Calculated properties

CaPdIn4 in Cmcm
functional: r²SCAN+D3(BJ)
average DOS within approximately ±0.4 eV of the Fermi level: 0.334 states/eV per atom

Ag$_4$Cu in C2/m
functional: EAM (force field)
V/N: 16.2 Å³ per atom

CdZn$_2$Se$_3$ in P31m, (10$\bar{1}$0) slab, 6.1 Å thick layer
functional: HSE06 hybrid DFT
computed lowest direct band-gap energy E$_{dir}$: 2.863 eV

Ag$_2$HgBr$_2$I$_2$ in P2
functional: DSH
computed widest band gap in the vicinity of the Fermi level: 2.943 eV
computed energy gap between occupied and unoccupied states: 2.943 eV

NbMo$_7$ in R$\bar{3}$m, point defect Mo$_\text{Nb}^{×}$, 32 atoms per supercell
functional: r²SCAN+SOC
average DOS within approximately ±0.4 eV of the Fermi level: 0.533 states/eV per atom

Mg$_3$NbCo$_8$ in P3m1
functional: DFT (PBEsol)
average DOS within approximately ±0.4 eV of the Fermi level: 1.170 states/eV per atom
degree of spin polarisation around E$_F$: -38.55 %
largest atomic spin magnetic moment: 1.265 Bohr magnetons

ScTe in P6$_3$/mmc, (11$\bar{2}$0) slab, 8.1 Å thick layer
functional: DFT (PBEsol)
surface energy per unit area: 0.79 J/m²

Cr$_{23}$C$_6$ in Fm$\bar{3}$m, point defect Re$_\text{Cr}$ (12-fold site), 1-in-23 replacement
functional: WC
average DOS within approximately ±0.4 eV of the Fermi level: 0.843 states/eV per atom